First-principles data

Calculations on WMnRbBr₆ in Pmma, #51 with r²SCAN+U+rVV10 yield a magnetic moment of 0.00 μ_B/atom.
Calculations on InAgZr₂ in I4/mmm, #139 with optB86b-vdW yield an average volume per atom of 20.5 A^3/atom.
With r2SCAN, we obtain for BeNa₂Cl₄ in Fddd, #70 an average volume per atom of 23.1 A^3/atom.
Calculations on Cs2SnBi2 in Ibam with HSE06 yield a calculated bandgap energy of 0.83 eV.